Computed values

M-O4TaY, lithium-for-tantalum substitution, 1 in 8 by r²SCAN -> lattice constant a 6.997 Å, lattice constant b 11.04 Å, lattice constant c 5.030 Å, average distance from the dopant site to its 4 nearest neighbors 2.054 Å, atomic volume change ΔΩ/Ω0 0.939 %
ordered AgCl0.75Br0.25 (space group I-42m, no. 121), sulfur-for-chlorine substitution (site 2 of 2), 1 in 12 by r²SCAN -> energy of substitution 1.60 eV
Cu4GaY5 (space group P4/mmm, no. 123), (110)-oriented surface, 9.7 Å film by PBEsol -> theoretical energy gap 0.00 eV
AsMgPSi, (010) thin film, about 8 Å thick ({110} on the underlying tetragonal axes), with Bi for the outermost As by LDA -> ionization potential 5.02 eV
YSeF (space group P4/nmm), neutral Se vacancy, 24-atom cell, from the pure elements by SevenNet-l3i5 (machine-learned potential) -> E_f 3.70 eV
cubic Laves phase YCo2 (space group Fd-3m), Lu substituting for Y, 1 in 8 by SevenNet-l3i5 (machine-learned potential) -> energy of substitution -0.30 eV
Cu5Mo (space group P4/mmm, no. 123) by PBEsol -> volume per atom 12.0 Å³ per atom
AuMg8Rh2 (space group C2/m, no. 12) by MACE-MPA-0 (machine-learned potential) -> volume per atom 18.5 Å³ per atom